We ran AM05 on a Mg atom occupying a vanadium lattice site (Mg(V)) in TiVO3 in R3c (1 in 8) and found that its total spin magnetic moment of the cell is 3 μ_B and its largest single-site spin moment (m_max) is 1.928 μ_B.